Relaxed structures from a DFT study of interstitial B at the Si core of the basal 30° Shockley partial in SiC (P63mc)

They can include metastable forms and reference structures, such as a clean host or a free molecule. Learned potentials proposed many of the starting structures, and made any amorphous part.

The defect in the perfect supercell (BC448Si448, net moment 1 μB), relaxed in r2SCAN:
897
Lattice="18.6574 -20.1532 -1.5388 18.6574 20.1532 1.5388 0 0 12.3107" pbc="T T T"
Si 17.762 -17.627 0.001
C 17.767 -15.735 -0.001
Si 15.988 -15.114 0
Si 21.318 -15.103 -0.001
C 15.991 -13.225 0
C 21.322 -13.22 0
Si 14.213 -12.595 0
Si 19.543 -12.589 0
Si 24.878 -12.586 -0.001
C 14.215 -10.701 0
C 19.545 -10.697 0
C 24.877 -10.695 0
Si 10.661 -10.081 0
Si 15.99 -10.075 0
Si 21.322 -10.072 0
Si 26.655 -10.072 0
C 10.661 -8.192 0
C 15.991 -8.188 0
C 21.322 -8.185 0
C 26.654 -8.186 0
Si 7.111 -7.572 0
Si 12.437 -7.559 0
Si 17.767 -7.556 0
Si 23.099 -7.554 0
Si 28.431 -7.555 0
C 7.114 -5.681 -0.001
C 12.436 -5.664 0
C 17.767 -5.662 0
C 23.099 -5.661 0
C 28.431 -5.662 0
Si 5.337 -5.074 -0.012
Si 10.658 -5.043 0.001
Si 15.99 -5.039 0
Si 21.321 -5.037 0
Si 26.654 -5.038 0
Si 31.985 -5.039 0
C 5.354 -3.202 -0.039
C 10.653 -3.151 0.001
C 15.989 -3.151 0
C 26.654 -3.15 0
C 31.985 -3.151 0
C 21.322 -3.15 0
Si 8.87 -2.531 0.009
Si 14.212 -2.52 0
Si 19.544 -2.519 0
Si 24.877 -2.519 0
Si 30.208 -2.519 0
C 8.86 -0.626 0.009
C 14.212 -0.625 0.001
C 19.545 -0.625 0
C 24.877 -0.625 0
C 30.209 -0.625 0
C 35.537 -0.624 0
Si 10.655 -0.001 0.005
Si 15.99 -0.002 0
Si 21.322 -0.002 0
Si 26.654 -0.002 0
Si 31.986 -0.001 0
Si 3.598 -2.556 0.071
C 3.607 -0.627 0.081
C 18.655 -18.26 1.54
Si 20.424 -17.615 1.549
C 15.103 -15.74 1.539
C 20.43 -15.728 1.54
Si 18.651 -15.107 1.539
C 13.326 -13.228 1.539
C 18.656 -13.221 1.539
C 23.988 -13.218 1.538
Si 16.877 -12.592 1.539
Si 22.21 -12.587 1.539
C 11.55 -10.704 1.539
C 16.88 -10.699 1.539
C 22.211 -10.696 1.539
Si 13.325 -10.078 1.539
Si 18.656 -10.073 1.539
Si 23.988 -10.071 1.539
C 7.998 -8.201 1.539
C 13.325 -8.189 1.539
C 18.656 -8.186 1.539
C 23.988 -8.185 1.539
C 29.319 -8.187 1.539
Si 9.772 -7.563 1.539
Si 15.102 -7.557 1.539
Si 20.433 -7.555 1.539
Si 25.765 -7.555 1.539
C 9.77 -5.668 1.538
C 15.101 -5.663 1.538
C 20.433 -5.661 1.538
C 25.765 -5.661 1.538
C 31.096 -5.663 1.539
Si 7.992 -5.045 1.539
Si 13.324 -5.04 1.538
Si 18.655 -5.038 1.538
Si 23.988 -5.037 1.538
Si 29.319 -5.038 1.539
C 7.971 -3.154 1.539
C 13.322 -3.151 1.539
C 18.655 -3.15 1.539
C 29.32 -3.15 1.539
C 23.988 -3.15 1.539
Si 6.136 -2.561 1.539
Si 11.544 -2.523 1.538
Si 16.878 -2.52 1.538
Si 22.211 -2.519 1.539
Si 27.543 -2.519 1.539
Si 32.873 -2.52 1.539
B 4.454 -1.065 1.541
C 0.864 -0.634 1.54
C 6.132 -0.631 1.54
C 11.543 -0.627 1.539
C 16.878 -0.626 1.539
C 22.211 -0.625 1.539
C 27.543 -0.625 1.539
C 32.874 -0.625 1.54
Si 7.989 0.023 1.537
Si 13.323 -0.001 1.539
Si 18.656 -0.002 1.539
Si 23.988 -0.002 1.539
Si 29.32 -0.001 1.54
Si 34.647 0.001 1.54
Si 2.552 0.09 1.543
C 2.659 1.925 1.539
C 7.989 1.899 1.539
C 13.324 1.887 1.538
C 18.656 1.886 1.538
C 23.988 1.886 1.539
C 29.319 1.886 1.539
C 34.649 1.888 1.54
Si 4.438 2.545 1.537
Si 9.776 2.525 1.538
Si 15.102 2.518 1.538
Si 20.433 2.516 1.539
Si 25.765 2.516 1.539
Si 31.095 2.518 1.539
C 4.44 4.426 1.537
C 9.771 4.417 1.537
C 15.101 4.412 1.538
C 20.433 4.41 1.538
C 25.764 4.41 1.539
C 31.095 4.412 1.539
Si 7.999 5.049 1.537
Si 13.326 5.037 1.538
Si 18.656 5.034 1.538
Si 23.987 5.033 1.539
Si 29.318 5.035 1.539
C 7.996 6.934 1.538
C 13.326 6.926 1.538
C 18.656 6.922 1.538
C 23.988 6.921 1.539
C 29.319 6.923 1.539
Si 11.551 7.56 1.538
Si 16.88 7.555 1.538
Si 22.211 7.551 1.539
Si 27.542 7.552 1.539
C 16.88 9.449 1.539
C 22.211 9.445 1.539
C 27.543 9.446 1.538
C 11.55 9.453 1.539
Si 13.328 10.076 1.539
Si 18.657 10.07 1.539
Si 23.989 10.067 1.539
C 13.327 11.965 1.539
C 18.656 11.958 1.538
C 23.989 11.954 1.538
Si 15.105 12.594 1.539
Si 20.434 12.583 1.536
C 15.104 14.49 1.538
C 20.431 14.474 1.533
Si 18.657 15.106 1.537
C 18.652 16.999 1.536
Si 16.879 17.631 1.537
Si 3.598 -2.557 3.008
C 3.606 -0.628 3.001
Si 17.763 -17.629 3.08
C 17.767 -15.736 3.078
Si 15.989 -15.114 3.078
Si 21.319 -15.103 3.08
C 15.991 -13.226 3.078
C 21.322 -13.219 3.078
Si 14.214 -12.596 3.078
Si 19.543 -12.589 3.078
Si 24.878 -12.587 3.078
C 14.215 -10.701 3.078
C 19.545 -10.697 3.078
C 24.877 -10.696 3.078
Si 10.661 -10.081 3.078
Si 15.991 -10.076 3.078
Si 21.322 -10.072 3.078
Si 26.655 -10.073 3.078
C 10.661 -8.192 3.078
C 15.991 -8.188 3.078
C 21.322 -8.185 3.077
C 26.654 -8.186 3.078
Si 7.111 -7.572 3.078
Si 12.437 -7.559 3.078
Si 17.767 -7.556 3.078
Si 23.099 -7.554 3.077
Si 28.431 -7.556 3.078
C 7.114 -5.682 3.078
C 12.436 -5.664 3.077
C 17.767 -5.662 3.077
C 23.099 -5.661 3.077
C 28.431 -5.662 3.078
Si 5.337 -5.075 3.089
Si 10.658 -5.042 3.076
Si 15.99 -5.039 3.077
Si 21.321 -5.037 3.077
Si 26.654 -5.038 3.078
Si 31.985 -5.04 3.078
C 5.354 -3.204 3.117
C 10.653 -3.151 3.076
C 15.989 -3.151 3.077
C 26.654 -3.15 3.078
C 31.985 -3.151 3.079
C 21.322 -3.15 3.077
Si 8.869 -2.531 3.068
Si 14.212 -2.52 3.077
Si 19.544 -2.519 3.077
Si 24.877 -2.519 3.078
Si 30.208 -2.519 3.078
C 8.859 -0.626 3.069
C 14.212 -0.626 3.077
C 19.545 -0.625 3.077
C 24.877 -0.625 3.078
C 30.209 -0.625 3.079
C 35.537 -0.624 3.081
Si 10.655 -0.001 3.072
Si 15.99 -0.002 3.077
Si 21.322 -0.002 3.078
Si 26.654 -0.002 3.078
Si 31.986 -0.001 3.079
Si 37.305 0.004 3.086
C 5.335 1.925 3.083
C 10.658 1.887 3.076
C 15.99 1.886 3.077
C 21.322 1.886 3.077
C 26.654 1.886 3.078
C 31.984 1.887 3.079
Si 7.126 2.542 3.083
Si 12.439 2.517 3.077
Si 17.768 2.517 3.077
Si 23.099 2.516 3.078
Si 28.431 2.516 3.078
Si 33.76 2.518 3.079
C 7.107 4.426 3.077
C 12.436 4.413 3.077
C 17.767 4.411 3.077
C 23.099 4.41 3.077
C 28.43 4.411 3.078
Si 10.662 5.041 3.077
Si 15.991 5.036 3.077
Si 21.322 5.033 3.077
Si 26.653 5.033 3.078
Si 31.982 5.037 3.078
Si 5.331 5.052 3.078
C 10.661 6.929 3.077
C 15.991 6.924 3.077
C 21.322 6.921 3.078
C 26.654 6.921 3.078
Si 8.886 7.563 3.078
Si 14.215 7.557 3.077
Si 19.545 7.552 3.077
Si 24.876 7.551 3.078
Si 30.206 7.555 3.078
C 19.545 9.446 3.078
C 24.877 9.444 3.078
C 8.885 9.456 3.078
C 14.215 9.451 3.078
Si 10.663 10.079 3.078
Si 15.992 10.074 3.078
Si 21.322 10.068 3.078
Si 26.654 10.067 3.078
C 15.992 11.963 3.078
C 21.322 11.955 3.078
Si 12.439 12.596 3.078
Si 17.769 12.59 3.078
Si 23.1 12.582 3.078
C 17.769 14.486 3.078
C 23.1 14.477 3.077
Si 15.993 15.112 3.078
Si 21.311 15.083 3.077
C 15.993 17.003 3.078
C 21.28 16.956 3.078
Si 19.534 17.609 3.078
Si 5.394 0.088 3.173
C 18.661 -18.264 4.616
Si 20.435 -17.631 4.621
C 15.103 -15.74 4.617
C 20.433 -15.737 4.616
Si 18.654 -15.112 4.617
C 13.327 -13.228 4.617
C 18.657 -13.224 4.617
C 23.989 -13.219 4.617
Si 16.879 -12.594 4.617
Si 22.211 -12.589 4.617
C 11.55 -10.704 4.617
C 16.88 -10.7 4.617
C 22.211 -10.696 4.617
Si 13.326 -10.078 4.617
Si 18.656 -10.074 4.617
Si 23.988 -10.072 4.617
C 7.998 -8.197 4.618
C 13.326 -8.19 4.616
C 18.656 -8.186 4.616
C 23.988 -8.185 4.616
C 29.319 -8.187 4.616
Si 9.773 -7.563 4.617
Si 15.102 -7.558 4.616
Si 20.433 -7.555 4.616
Si 25.765 -7.555 4.616
C 9.774 -5.667 4.617
C 15.101 -5.663 4.616
C 20.433 -5.661 4.616
C 25.765 -5.661 4.616
C 31.096 -5.663 4.617
Si 7.997 -5.048 4.616
Si 13.324 -5.04 4.616
Si 18.656 -5.038 4.616
Si 23.987 -5.037 4.616
Si 29.319 -5.038 4.617
C 8.002 -3.155 4.621
C 13.323 -3.151 4.615
C 18.655 -3.15 4.616
C 29.32 -3.15 4.617
C 23.988 -3.15 4.616
Si 6.226 -2.547 4.627
Si 11.545 -2.522 4.614
Si 16.879 -2.52 4.616
Si 22.21 -2.519 4.616
Si 27.543 -2.519 4.617
Si 32.873 -2.52 4.618
C 0.91 -0.627 4.602
C 6.233 -0.635 4.638
C 11.541 -0.626 4.612
C 16.878 -0.625 4.616
C 22.211 -0.625 4.617
C 27.543 -0.625 4.617
C 32.875 -0.625 4.619
Si 2.664 0.024 4.615
Si 8.009 0.004 4.625
Si 13.322 -0.001 4.614
Si 18.656 -0.002 4.616
Si 23.988 -0.002 4.617
Si 29.32 -0.001 4.618
Si 34.648 0.001 4.62
C 2.672 1.899 4.612
C 7.998 1.892 4.618
C 13.325 1.887 4.615
C 18.656 1.886 4.616
C 23.988 1.886 4.617
C 29.319 1.886 4.617
C 34.649 1.888 4.618
Si 4.437 2.547 4.632
Si 9.777 2.524 4.617
Si 15.102 2.518 4.616
Si 20.433 2.517 4.616
Si 25.764 2.516 4.617
Si 31.095 2.518 4.618
C 4.44 4.429 4.617
C 9.772 4.417 4.616
C 15.102 4.412 4.616
C 20.433 4.41 4.616
C 25.764 4.41 4.617
C 31.095 4.412 4.617
Si 7.998 5.047 4.618
Si 13.326 5.037 4.616
Si 18.656 5.034 4.616
Si 23.987 5.033 4.616
Si 29.318 5.035 4.617
C 7.996 6.932 4.617
C 13.326 6.926 4.616
C 18.656 6.922 4.616
C 23.988 6.92 4.617
C 29.319 6.923 4.617
Si 11.551 7.56 4.616
Si 16.88 7.555 4.616
Si 22.211 7.551 4.617
Si 27.542 7.552 4.617
C 16.88 9.449 4.617
C 22.211 9.445 4.617
C 27.543 9.446 4.617
C 11.55 9.453 4.616
Si 13.328 10.076 4.617
Si 18.657 10.07 4.617
Si 23.988 10.067 4.617
C 13.327 11.965 4.617
C 18.656 11.958 4.617
C 23.989 11.954 4.618
Si 15.105 12.594 4.617
Si 20.434 12.583 4.62
C 15.104 14.49 4.617
C 20.431 14.474 4.622
Si 18.657 15.106 4.618
C 18.652 16.999 4.62
Si 16.879 17.631 4.62
Si 3.556 -2.531 6.142
C 3.564 -0.625 6.137
C 21.338 17.001 6.136
Si 19.563 17.622 6.148
Si 17.768 -17.633 6.156
C 17.769 -15.739 6.155
Si 15.99 -15.115 6.155
Si 21.321 -15.109 6.154
C 15.992 -13.227 6.155
C 21.322 -13.222 6.155
Si 14.214 -12.596 6.156
Si 19.545 -12.591 6.155
Si 24.879 -12.587 6.155
C 14.215 -10.702 6.156
C 19.546 -10.698 6.155
C 24.877 -10.695 6.155
Si 10.661 -10.081 6.156
Si 15.991 -10.076 6.155
Si 21.322 -10.072 6.155
Si 26.655 -10.072 6.155
C 10.662 -8.192 6.156
C 15.991 -8.188 6.155
C 21.322 -8.185 6.155
C 26.654 -8.186 6.155
Si 7.108 -7.566 6.155
Si 12.438 -7.56 6.155
Si 17.767 -7.556 6.155
Si 23.099 -7.554 6.155
Si 28.431 -7.556 6.155
C 7.108 -5.669 6.155
C 12.438 -5.665 6.155
C 17.767 -5.662 6.155
C 23.099 -5.661 6.155
C 28.43 -5.662 6.155
Si 5.33 -5.05 6.156
Si 10.662 -5.043 6.155
Si 15.99 -5.039 6.155
Si 21.321 -5.037 6.155
Si 26.653 -5.038 6.155
Si 31.985 -5.039 6.156
C 5.333 -3.156 6.161
C 10.663 -3.153 6.156
C 15.99 -3.151 6.154
C 26.654 -3.15 6.155
C 31.986 -3.151 6.157
C 21.321 -3.15 6.155
Si 8.89 -2.524 6.156
Si 14.213 -2.52 6.154
Si 19.544 -2.519 6.155
Si 24.877 -2.519 6.155
Si 30.209 -2.519 6.156
C 8.889 -0.626 6.158
C 14.211 -0.625 6.153
C 19.544 -0.625 6.155
C 24.877 -0.625 6.155
C 30.21 -0.625 6.157
C 35.551 -0.624 6.153
Si 0.013 0 6.155
Si 5.337 0.004 6.169
Si 10.666 -0.001 6.156
Si 15.99 -0.002 6.154
Si 21.322 -0.002 6.155
Si 26.654 -0.002 6.156
Si 31.987 -0.001 6.157
C 5.333 1.893 6.155
C 10.663 1.888 6.155
C 15.991 1.887 6.154
C 21.322 1.886 6.155
C 26.653 1.886 6.156
C 31.985 1.887 6.157
Si 7.113 2.524 6.158
Si 12.441 2.519 6.155
Si 17.768 2.517 6.155
Si 23.099 2.516 6.155
Si 28.43 2.516 6.156
Si 33.761 2.517 6.157
C 7.106 4.418 6.154
C 12.437 4.414 6.154
C 17.767 4.411 6.155
C 23.098 4.41 6.155
C 28.43 4.411 6.155
Si 5.332 5.049 6.157
Si 10.663 5.04 6.155
Si 15.991 5.036 6.155
Si 21.322 5.033 6.155
Si 26.653 5.033 6.155
Si 31.983 5.037 6.156
C 10.662 6.929 6.155
C 15.991 6.924 6.155
C 21.322 6.921 6.155
C 26.653 6.921 6.156
Si 8.886 7.563 6.155
Si 14.215 7.557 6.155
Si 19.545 7.553 6.155
Si 24.876 7.551 6.156
Si 30.206 7.555 6.156
C 19.545 9.446 6.156
C 24.877 9.445 6.156
C 8.885 9.456 6.155
C 14.215 9.451 6.155
Si 10.663 10.078 6.155
Si 15.992 10.074 6.155
Si 21.322 10.067 6.156
Si 26.654 10.068 6.157
C 15.992 11.963 6.156
C 21.322 11.953 6.157
Si 12.439 12.596 6.155
Si 17.769 12.592 6.156
Si 23.098 12.581 6.158
C 17.769 14.487 6.157
C 23.097 14.471 6.161
Si 15.993 15.112 6.156
Si 21.326 15.11 6.153
C 15.993 17.002 6.158
C 18.661 -18.264 7.697
Si 20.434 -17.632 7.69
C 15.103 -15.74 7.694
C 20.433 -15.737 7.692
Si 18.655 -15.112 7.693
C 13.327 -13.228 7.694
C 18.657 -13.224 7.694
C 23.989 -13.219 7.693
Si 16.879 -12.594 7.694
Si 22.211 -12.588 7.693
C 11.55 -10.704 7.694
C 16.88 -10.7 7.694
C 22.211 -10.696 7.694
Si 13.326 -10.078 7.694
Si 18.656 -10.074 7.694
Si 23.988 -10.072 7.694
C 7.997 -8.194 7.694
C 13.326 -8.19 7.694
C 18.656 -8.186 7.694
C 23.988 -8.185 7.694
C 29.319 -8.187 7.694
Si 9.773 -7.562 7.694
Si 15.103 -7.558 7.694
Si 20.433 -7.555 7.694
Si 25.765 -7.555 7.694
C 9.773 -5.666 7.694
C 15.103 -5.663 7.694
C 20.433 -5.661 7.694
C 25.765 -5.661 7.694
C 31.096 -5.663 7.694
Si 7.996 -5.045 7.694
Si 13.326 -5.041 7.694
Si 18.655 -5.038 7.694
Si 23.987 -5.037 7.694
Si 29.319 -5.038 7.694
C 7.998 -3.152 7.694
C 13.327 -3.152 7.694
C 18.655 -3.15 7.694
C 29.319 -3.15 7.694
C 23.988 -3.15 7.694
Si 6.22 -2.528 7.694
Si 11.552 -2.522 7.694
Si 16.878 -2.52 7.694
Si 22.21 -2.519 7.694
Si 27.542 -2.519 7.694
Si 32.877 -2.52 7.695
C 0.898 -0.627 7.695
C 6.223 -0.627 7.695
C 11.551 -0.626 7.694
C 16.877 -0.625 7.694
C 22.21 -0.625 7.694
C 27.543 -0.625 7.695
C 32.881 -0.625 7.695
Si 2.666 0.002 7.696
Si 8 0.002 7.694
Si 13.327 -0.001 7.694
Si 18.655 -0.002 7.694
Si 23.988 -0.002 7.694
Si 29.32 -0.001 7.695
Si 34.658 0 7.695
C 2.67 1.888 7.695
C 7.999 1.89 7.694
C 13.327 1.888 7.694
C 18.656 1.886 7.694
C 23.988 1.886 7.694
C 29.319 1.886 7.695
C 34.653 1.887 7.695
Si 4.442 2.529 7.693
Si 9.776 2.522 7.694
Si 15.104 2.518 7.694
Si 20.433 2.516 7.694
Si 25.764 2.516 7.694
Si 31.095 2.518 7.695
C 4.442 4.42 7.693
C 9.772 4.416 7.693
C 15.102 4.413 7.693
C 20.433 4.41 7.694
C 25.764 4.41 7.694
C 31.095 4.412 7.694
Si 7.998 5.043 7.693
Si 13.327 5.038 7.693
Si 18.656 5.034 7.694
Si 23.987 5.033 7.694
Si 29.318 5.035 7.694
C 7.996 6.931 7.693
C 13.326 6.926 7.694
C 18.656 6.923 7.694
C 23.988 6.921 7.694
C 29.319 6.923 7.694
Si 11.551 7.56 7.694
Si 16.88 7.555 7.694
Si 22.211 7.551 7.694
Si 27.542 7.553 7.695
C 16.881 9.45 7.694
C 22.212 9.445 7.695
C 27.543 9.447 7.695
C 11.55 9.454 7.694
Si 13.328 10.076 7.694
Si 18.658 10.072 7.694
Si 23.989 10.067 7.695
C 13.328 11.965 7.694
C 18.658 11.961 7.695
C 23.989 11.955 7.696
Si 15.105 12.595 7.694
Si 20.436 12.591 7.694
C 15.104 14.49 7.695
C 20.437 14.487 7.694
Si 18.661 15.111 7.694
C 18.665 17.003 7.691
Si 16.887 17.632 7.693
Si 17.764 -17.629 9.231
C 17.768 -15.736 9.232
Si 15.989 -15.114 9.232
Si 21.319 -15.103 9.229
C 15.991 -13.226 9.233
C 21.322 -13.219 9.232
Si 14.214 -12.596 9.233
Si 19.543 -12.589 9.232
Si 24.878 -12.587 9.231
C 14.215 -10.701 9.233
C 19.545 -10.697 9.233
C 24.877 -10.696 9.233
Si 10.662 -10.081 9.233
Si 15.991 -10.076 9.233
Si 21.322 -10.072 9.233
Si 26.654 -10.073 9.233
C 10.662 -8.192 9.233
C 15.991 -8.188 9.233
C 21.322 -8.185 9.233
C 26.654 -8.186 9.233
Si 7.108 -7.566 9.233
Si 12.438 -7.56 9.233
Si 17.767 -7.556 9.233
Si 23.099 -7.554 9.233
Si 28.431 -7.556 9.233
C 7.108 -5.669 9.232
C 12.438 -5.665 9.232
C 17.767 -5.662 9.233
C 23.099 -5.661 9.232
C 28.43 -5.662 9.233
Si 5.33 -5.051 9.232
Si 10.662 -5.043 9.232
Si 15.99 -5.039 9.233
Si 21.321 -5.037 9.232
Si 26.653 -5.038 9.233
Si 31.985 -5.04 9.233
C 5.333 -3.157 9.228
C 10.663 -3.153 9.232
C 15.99 -3.151 9.233
C 26.654 -3.15 9.233
C 31.986 -3.151 9.232
C 21.321 -3.15 9.233
Si 3.557 -2.531 9.247
Si 8.89 -2.524 9.232
Si 14.213 -2.52 9.234
Si 19.544 -2.519 9.233
Si 24.877 -2.519 9.233
Si 30.209 -2.519 9.233
C 8.889 -0.626 9.231
C 14.212 -0.625 9.235
C 19.544 -0.625 9.233
C 24.877 -0.625 9.233
C 30.21 -0.625 9.233
C 35.551 -0.624 9.238
Si 0.014 0 9.236
Si 5.337 0.004 9.22
Si 10.666 0 9.232
Si 15.99 -0.002 9.234
Si 21.322 -0.002 9.233
Si 26.654 -0.002 9.233
Si 31.987 -0.001 9.233
C 5.334 1.893 9.232
C 10.663 1.888 9.232
C 15.991 1.887 9.233
C 21.322 1.886 9.233
C 26.653 1.886 9.233
C 31.985 1.887 9.233
Si 7.113 2.525 9.229
Si 12.441 2.519 9.232
Si 17.768 2.517 9.233
Si 23.099 2.516 9.233
Si 28.43 2.516 9.233
Si 33.761 2.518 9.233
C 7.106 4.419 9.231
C 12.437 4.414 9.232
C 17.767 4.411 9.232
C 23.098 4.41 9.233
C 28.43 4.411 9.233
Si 5.332 5.049 9.229
Si 10.663 5.04 9.231
Si 15.991 5.036 9.232
Si 21.322 5.033 9.233
Si 26.653 5.033 9.233
Si 31.983 5.037 9.233
C 10.662 6.929 9.232
C 15.991 6.925 9.233
C 21.322 6.921 9.233
C 26.654 6.921 9.233
Si 8.886 7.562 9.232
Si 14.216 7.557 9.233
Si 19.545 7.553 9.233
Si 24.877 7.551 9.233
Si 30.207 7.555 9.233
C 19.546 9.448 9.233
C 24.878 9.444 9.233
C 8.885 9.456 9.233
C 14.216 9.451 9.233
Si 10.663 10.078 9.233
Si 15.993 10.075 9.233
Si 21.323 10.07 9.233
Si 26.654 10.07 9.233
C 15.993 11.964 9.233
C 21.323 11.959 9.233
Si 12.439 12.596 9.233
Si 17.77 12.594 9.233
Si 23.1 12.587 9.233
C 17.771 14.49 9.233
C 23.1 14.483 9.233
Si 15.995 15.114 9.233
Si 21.325 15.111 9.233
C 15.998 17.004 9.234
C 21.33 17.005 9.233
Si 19.552 17.628 9.233
C 3.564 -0.625 9.253
C 18.656 -18.26 10.773
Si 20.425 -17.613 10.762
C 15.103 -15.74 10.771
C 20.43 -15.727 10.769
Si 18.651 -15.107 10.77
C 13.326 -13.228 10.772
C 18.656 -13.221 10.772
C 23.988 -13.218 10.771
Si 16.877 -12.592 10.772
Si 22.21 -12.588 10.771
C 11.55 -10.704 10.772
C 16.88 -10.699 10.772
C 22.211 -10.696 10.772
Si 13.326 -10.078 10.772
Si 18.656 -10.073 10.772
Si 23.988 -10.071 10.771
C 7.998 -8.197 10.77
C 13.326 -8.19 10.772
C 18.656 -8.186 10.772
C 23.988 -8.185 10.771
C 29.319 -8.187 10.772
Si 9.773 -7.563 10.771
Si 15.102 -7.557 10.772
Si 20.433 -7.555 10.771
Si 25.765 -7.555 10.771
C 9.774 -5.667 10.771
C 15.101 -5.663 10.771
C 20.433 -5.661 10.771
C 25.765 -5.661 10.771
C 31.096 -5.663 10.771
Si 7.997 -5.048 10.772
Si 13.324 -5.04 10.772
Si 18.656 -5.038 10.771
Si 23.988 -5.037 10.771
Si 29.319 -5.038 10.772
C 8.002 -3.154 10.767
C 13.323 -3.151 10.772
C 18.655 -3.15 10.772
C 29.32 -3.15 10.772
C 23.988 -3.15 10.772
Si 6.226 -2.547 10.762
Si 11.545 -2.522 10.774
Si 16.879 -2.52 10.772
Si 22.21 -2.519 10.772
Si 27.543 -2.519 10.772
Si 32.873 -2.52 10.771
C 0.911 -0.627 10.79
C 6.233 -0.635 10.75
C 11.541 -0.626 10.776
C 16.878 -0.625 10.772
C 22.211 -0.626 10.772
C 27.543 -0.625 10.772
C 32.875 -0.625 10.772
Si 2.666 0.024 10.774
Si 8.009 0.005 10.764
Si 13.323 -0.001 10.774
Si 18.656 -0.002 10.772
Si 23.988 -0.002 10.772
Si 29.32 -0.001 10.772
Si 34.649 0.001 10.771
C 2.672 1.899 10.777
C 7.999 1.892 10.769
C 13.325 1.887 10.772
C 18.656 1.886 10.772
C 23.988 1.886 10.772
C 29.319 1.886 10.772
C 34.65 1.888 10.772
Si 4.438 2.548 10.757
Si 9.777 2.524 10.769
Si 15.103 2.518 10.771
Si 20.433 2.517 10.772
Si 25.764 2.516 10.772
Si 31.095 2.518 10.772
C 4.44 4.429 10.768
C 9.772 4.417 10.77
C 15.102 4.412 10.771
C 20.433 4.41 10.771
C 25.764 4.41 10.772
C 31.095 4.412 10.772
Si 7.998 5.047 10.767
Si 13.326 5.037 10.771
Si 18.656 5.034 10.771
Si 23.987 5.033 10.772
Si 29.318 5.035 10.772
C 7.997 6.932 10.77
C 13.326 6.926 10.771
C 18.656 6.923 10.771
C 23.988 6.921 10.772
C 29.319 6.923 10.772
Si 11.551 7.56 10.771
Si 16.88 7.555 10.771
Si 22.211 7.551 10.771
Si 27.542 7.553 10.772
C 16.881 9.45 10.772
C 22.212 9.445 10.771
C 27.543 9.447 10.772
C 11.55 9.453 10.772
Si 13.328 10.076 10.772
Si 18.658 10.072 10.772
Si 23.989 10.067 10.771
C 13.327 11.965 10.772
C 18.658 11.961 10.772
C 23.989 11.955 10.771
Si 15.105 12.595 10.771
Si 20.436 12.591 10.772
C 15.104 14.49 10.771
C 20.437 14.487 10.772
Si 18.661 15.111 10.772
C 18.666 17.003 10.776
Si 16.887 17.632 10.774
Si 5.398 0.089 12.217
Si 37.304 0.004 12.305
C 5.335 1.926 12.304
C 10.658 1.888 12.311
C 15.99 1.886 12.31
C 21.322 1.886 12.31
C 26.654 1.886 12.311
C 31.984 1.887 12.311
Si 7.125 2.54 12.304
Si 12.439 2.518 12.31
Si 17.768 2.517 12.31
Si 23.099 2.516 12.311
Si 28.431 2.516 12.311
Si 33.76 2.518 12.311
C 7.108 4.426 12.308
C 12.436 4.413 12.31
C 17.767 4.411 12.31
C 23.099 4.41 12.31
C 28.43 4.411 12.311
Si 10.662 5.041 12.309
Si 15.991 5.036 12.31
Si 21.322 5.033 12.31
Si 26.653 5.033 12.311
Si 31.983 5.037 12.311
Si 5.331 5.052 12.307
C 10.661 6.929 12.31
C 15.991 6.924 12.31
C 21.322 6.921 12.31
C 26.654 6.921 12.311
Si 8.886 7.563 12.309
Si 14.215 7.557 12.31
Si 19.545 7.553 12.31
Si 24.876 7.551 12.31
Si 30.206 7.555 12.311
C 19.545 9.446 12.31
C 24.877 9.445 12.31
C 8.885 9.456 12.31
C 14.215 9.451 12.311
Si 10.663 10.079 12.31
Si 15.992 10.074 12.311
Si 21.322 10.067 12.31
Si 26.654 10.069 12.31
C 15.992 11.963 12.31
C 21.322 11.953 12.309
Si 12.439 12.596 12.31
Si 17.769 12.592 12.31
Si 23.098 12.581 12.308
C 17.769 14.487 12.309
C 23.097 14.471 12.305
Si 15.993 15.112 12.31
Si 21.326 15.11 12.313
C 15.993 17.002 12.309
C 21.338 17.001 12.331
Si 19.563 17.622 12.319
